First-principles data

Sn2Te3 in R-3m, rhombohedral, +3.6% biaxial strain in the (0001) plane, other dimensions held | r2SCAN+rVV10 (remark: doubtful) | strain energy 20.80 meV atom⁻¹
alpha-sodium monouranate, +4.5% shear strain between [010] and [100] | PET-OMat-S+D3(BJ) (machine-learned potential) | strain energy 2.651 meV atom⁻¹ | shear stress σs 1.363 GPa
ScAl3N4 in R3m, -0.75% biaxial strain in the (11-20) plane | MACE-MPA-0 (machine-learned potential) | strain energy 1.356 meV atom⁻¹ | average of the two in-plane principal stresses (tension taken as positive) -2.496 GPa
W2Ca2N5 in C2/m, monoclinic, +3% shear strain between [010] and [001] | PET-OMAD-S (machine-learned potential) | strain energy 2.581 meV atom⁻¹ | shear stress σs 1.886 GPa